Calculated properties

When Si on Al's site in alpha-Al2O3 in R-3c (net spin 1 μB at charge 0 and 0 μB at charge -1, in a metastable form at charge -1) is calculated with DFT-r2SCAN (remark: one charge is never the lowest (negative U); this method missed its lab check), the transition level above valence band (0/-1) is 6.23 eV and the transition level below conduction band (0/-1) is 0.92 eV.

We ran r2SCAN+rVV10 with HSE06 band edges on barium replacing aluminum in Al<sub>2</sub>SbAs in P-4m2, no. 115 (alloy with an ordered atomic arrangement) (remark: spin-orbit coupling matters here, and is left out; this method missed its lab check) and found that its transition level above valence band (+1/0) is 0.20 eV, its transition level below conduction band (+1/0) is 1.13 eV, its transition level above valence band (0/-1) is 0.67 eV and its transition level below conduction band (0/-1) is 0.66 eV.

We ran r2SCAN+rVV10 + SOC on single In adatom on a freestanding 1T-SnSe<sub>2</sub> monolayer (remark: such values missed their lab check) and found that its transition level above valence band (+2/+1) is -0.78 eV, its transition level below conduction band (+2/+1) is 1.86 eV and its transition level relative to the vacuum level (+2/+1) is -7.08 eV.

When bismuth replacing sulfur in hawleyite (cadmium sulphide) is calculated with DD-RSH-CAM (remark: spin-orbit coupling matters here, and is left out; this method missed its lab check), the transition level above valence band (+3/+1) is 0.82 eV, the transition level below conduction band (+3/+1) is 1.86 eV, the transition level above valence band (+1/0) is 1.32 eV, the transition level below conduction band (+1/0) is 1.36 eV, the transition level above valence band (0/-1) is 1.89 eV and the transition level below conduction band (0/-1) is 0.79 eV.